Within DFT-r2SCAN, BaPt2GaGe in P4/nmm is found to have an imaginary part of the interband dielectric function at 3 eV of 7.9 and an imaginary part of the interband dielectric function at 5 eV of 6.9.

Within DFT-r2SCAN, Cu6Sn5 in C2/c is found to have an imaginary part of the interband dielectric function at 0.5 eV of 132, an imaginary part of the interband dielectric function at 0.75 eV of 71, an imaginary part of the interband dielectric function at 1 eV of 44, an imaginary part of the interband dielectric function at 1.25 eV of 40, an imaginary part of the interband dielectric function at 1.5 eV of 40 and an imaginary part of the interband dielectric function at 2 eV of 24.

Within DFT-r2SCAN, YNiGa in P-62m is found to have an imaginary part of the interband dielectric function at 0.5 eV of 50, an imaginary part of the interband dielectric function at 0.75 eV of 34, an imaginary part of the interband dielectric function at 1 eV of 30, an imaginary part of the interband dielectric function at 1.25 eV of 25, an imaginary part of the interband dielectric function at 1.5 eV of 15 and an imaginary part of the interband dielectric function at 2 eV of 21.

Y2Zn3 in Immm was studied in DFT-r2SCAN, where its imaginary part of the interband dielectric function at 3 eV equals 5.9 and its imaginary part of the interband dielectric function at 5 eV equals 7.6.

Within DFT-r2SCAN, ScCu4Zn4 in I4/mmm is found to have an imaginary part of the interband dielectric function at 3 eV of 11 and an imaginary part of the interband dielectric function at 5 eV of 7.1.

YPd4GaAl2 in R-3m was studied in DFT-r2SCAN, where its imaginary part of the interband dielectric function at 3 eV equals 5.7 and its imaginary part of the interband dielectric function at 5 eV equals 6.4.

Ni4IrZn3 in Pmma was studied in DFT-r2SCAN, where its imaginary part of the interband dielectric function at 3 eV equals 11 and its imaginary part of the interband dielectric function at 5 eV equals 7.2.

Within DFT-r2SCAN, YZr2Cu4Si4 in Immm is found to have an imaginary part of the interband dielectric function at 0.5 eV of 38, an imaginary part of the interband dielectric function at 0.75 eV of 24, an imaginary part of the interband dielectric function at 1 eV of 19, an imaginary part of the interband dielectric function at 1.25 eV of 19, an imaginary part of the interband dielectric function at 1.5 eV of 21 and an imaginary part of the interband dielectric function at 2 eV of 22.

Within r²SCAN+rVV10, CaPdSb2 in Cmcm is found to have an imaginary part of the interband dielectric function at 3 eV of 9.4 and an imaginary part of the interband dielectric function at 5 eV of 8.0.

Within DFT-r2SCAN, CaLa2Pd4As4 in Pmmm is found to have an imaginary part of the interband dielectric function at 3 eV of 14 and an imaginary part of the interband dielectric function at 5 eV of 7.9.

Sr2Au3Zn5 in Ibam was studied in DFT-r2SCAN, where its imaginary part of the interband dielectric function at 3 eV equals 4.9 and its imaginary part of the interband dielectric function at 5 eV equals 4.7.

Ca3Ag2Ge in P-3m1 was studied in DFT-r2SCAN, where its imaginary part of the interband dielectric function at 0.5 eV equals 49, its imaginary part of the interband dielectric function at 0.75 eV equals 43, its imaginary part of the interband dielectric function at 1 eV equals 50, its imaginary part of the interband dielectric function at 1.25 eV equals 29, its imaginary part of the interband dielectric function at 1.5 eV equals 19 and its imaginary part of the interband dielectric function at 2 eV equals 11.

Within DFT-r2SCAN, ScHfGa6 in P4/mmm is found to have an imaginary part of the interband dielectric function at 0.5 eV of 133, an imaginary part of the interband dielectric function at 0.75 eV of 46, an imaginary part of the interband dielectric function at 1 eV of 26, an imaginary part of the interband dielectric function at 1.25 eV of 21, an imaginary part of the interband dielectric function at 1.5 eV of 21 and an imaginary part of the interband dielectric function at 2 eV of 27.

Ag6AlF8 in P-3m1 was studied in DFT-r2SCAN, where its imaginary part of the interband dielectric function at 3 eV equals 1.5 and its imaginary part of the interband dielectric function at 5 eV equals 0.82.

NbWMo3 in C2/m was studied in DFT-r2SCAN, where its imaginary part of the interband dielectric function at 3 eV equals 21 and its imaginary part of the interband dielectric function at 5 eV equals 22.

Within DFT-r2SCAN, NbW5 in Cmmm is found to have an imaginary part of the interband dielectric function at 0.5 eV of 25, an imaginary part of the interband dielectric function at 0.75 eV of 24, an imaginary part of the interband dielectric function at 1 eV of 32, an imaginary part of the interband dielectric function at 1.25 eV of 33, an imaginary part of the interband dielectric function at 1.5 eV of 30 and an imaginary part of the interband dielectric function at 2 eV of 24.